Simulation summary

We ran PBE on a +0.5% strained surface of H2N–Si–O–Si(O)(O)–CH3 dimers and found that its steric and strain contribution to the energy is 0.49 eV per dimer and its IE is 3.89 eV.